First-principles data

formula & case & theory & remark & 0 K thermochemical limit for the reaction [eV] \\
\hline
the gas-phase dissociative ionization e⁻ + MoO(Me-amd)2 → Mo(Me-amd)2⁺ + O + 2 e⁻ & Me-amd: N,N'-dimethylacetamidinato & ωB97M-V//ωB97X-D3(BJ) & not checked against measurements & 12.40 \\
gas-phase dissociative electron attachment e⁻ + SiF3(NEtMe) → SiF2(NEtMe) + F⁻ & - & B2GP-PLYP-D3(BJ)//ωB97X-D3(BJ) & not checked against measurements & 3.57 \\
gas-phase ion-pair formation e⁻ + InMe2Et → InMe2⁺ + C2H5⁻ + e⁻ & - & PBE0-D3(BJ)//ωB97X-D3(BJ) & not checked against measurements & 8.54 \\
gas-phase ion-pair formation e⁻ + InH2(OEt) → InH(OEt)⁺ + H⁻ + e⁻ & - & PBE0-D3(BJ)//ωB97X-D3(BJ) & not checked against measurements & 9.01 \\
the gas-phase dissociative electron attachment e⁻ + Pd(acac) → Pd + acac⁻ & acac: acetylacetonato & ωB97M-V//ωB97X-D3(BJ) & not checked against measurements & -0.33 \\
gas-phase dissociative ionization e⁻ + MgH(vinyl) → MgH⁺ + C2H3 + 2 e⁻ & - & B2GP-PLYP-D3(BJ)//ωB97X-D3(BJ) & not checked against measurements & 10.02 \\
gas-phase dissociative electron attachment e⁻ + F2 → F⁻ + F & parent molecule: fluorine & CCSD(T)//ωB97X-D3(BJ) & not checked against measurements & -1.82 \\
gas-phase dissociative electron attachment e⁻ + SiMe3(dmae) → SiMe2(dmae)⁻ + CH3 & dmae: 2-dimethylaminoethoxo & ωB97M-V//ωB97X-D3(BJ) & not checked against measurements & 2.99 \\